First-principles data

Compound, Symmetry, Theory, Result
orthorhombic Mg14NiVO16, Pmmm, r2SCAN+U, formation energy -2.87 eV per atom
rhombohedral Li3TeSe3Cl, R3m, r2SCAN+rVV10 shifted to the HSE06 gap, onset of direct absorption at 1 per μm 2.96 eV; computed onset above band gap 0.38 eV; onset of direct absorption at 10 per μm 3.17 eV; direct absorption at 589 nm 0.00 per μm; efficiency of an ideal solar cell 0.5 μm thick by direct absorption 4.5 %